| Crystal | Space group | System | Method | Result |
|---|---|---|---|---|
| Co4Ni3Cu intermetallic | Pmmm, #47 | - | PET-OMat-S (machine-learned potential) | formation energy 0.06 eV atom⁻¹ |
| ZrW2MoN4 | P3m1 | +3% uniaxial strain along [11-20] | LAK | DOS near E_F (about ±0.2 eV) 0.373 states/eV per atom |